Simulation summary

Co5Pd2Ni5 (C2/m), (010) plane strained biaxially by -2% by r²SCAN → mean atomic volume 11.2 Å³/atom
Sc3Hf2ZrIr6 (Cmmm) by r²SCAN → N(E) within ~0.4 eV of EF 0.507 states/eV per atom
HfSn3O8 (Cmmm), (100) plane strained biaxially by -2.25% by PBEsol → maximum distance from Hf to its first-shell neighbors 2.061 Å, out-of-plane strain ε⊥ for the (100) orientation 1.014 %
MgCrIn4Se8 (R3m) by PBEsol → mean atomic volume 25.2 Å³/atom
Sc2SnTeSe4 (P1) by OFR2 → directionally averaged hole effective mass (harmonic mean) 1.026 mₑ
In2Al4N3As3 (P3m1), under +1.5% shear between [0001] and [1-100] by PBEsol → N(E) within ~0.4 eV of EF 0.120 states/eV per atom, E_strain 0.287 meV per atom, shear stress component 0.398 GPa
Ti2FeIr2CuGa2 (P-4m2), ordered, space group P-4m2, 67% unlike pairs by optPBE-vdW → total magnetic moment per atom 0.12 μB/atom
HfSiC2 (P63mc) by PET-OMAD-S (machine-learned potential) → VRH shear modulus G 58.13 GPa, E_Hill 156.3 GPa, c11 276.9 GPa, c12 100.5 GPa, c13 122.7 GPa, c33 265.9 GPa
Ir3PtAl4 (P2/m) by r²SCAN → avg. NN distance at the Pt site (12 neighbors) 2.767 Å
SrLi2Pd (Cmcm) by PBEsol → θD from elastic constants 221.7 K
C6H8N10O10 (P-1), (010) plane strained biaxially by +0.8% by HSE06+D3 → calculated bandgap 3.56 eV
Mn4Co8ZnIn3 (Pm-3m), +1% biaxial strain in the (110) plane by r²SCAN → total magnetic moment per atom 1.47 μB/atom